Compound & System & Functional & Remark & ²H quadrupole coupling C_Q (eQV_zz/h) [MHz] & Quadrupole asymmetry parameter η \\
\hline
InGaZnO4 in a low-density amorphous state at 5.53 g/cm³ & H atom (of a hydroxyl; nearest O at 0.999 and 1.74 Å; its O has Ga at 1.94 Å (which has 5 O), In at 2.22 Å (6 O), In at 2.53 Å (6 O)) at interstitial H (charge -1; as a hydroxyl; nearest metals In at 2.5 Å, Ga at 2.6 Å, In at 2.8 Å, In at 2.8 Å and Zn at 2.9 Å) & HSE06 on r2SCAN geometries & such values missed their lab check, which had only other elements; a learned potential made the glass; it may ionize in a larger cell; metals trap two of the electrons, and in HSE06 such forms are almost never as stable as charge +1 & 0.202 & 0.05 \\